First-principles data

Compound & Space group & Method & Mean imaginary part of the interband dielectric function from 800 to 2500 nm \\
\hline
Ag5Sn & C2 & DFT (r2SCAN) & 56 \\
Y2Ni2Te & P-6m2 & DFT (r2SCAN) & 17 \\
BaSrGa2Si2 & P63/mmc & DFT (r2SCAN) & 8.5 \\
Fe3Rh2 & I4/mmm & DFT (r2SCAN) & 24 \\
Sc2PdPtGa4 & Amm2 & DFT (r2SCAN) & 28 \\
Zr3SnC2 MAX phase & - & DFT (r2SCAN) & 25 \\
ScWMo & Imma & DFT (r2SCAN) & 45 \\
Ag12ZnSn3 & P4/mmm & DFT (r2SCAN) & 38 \\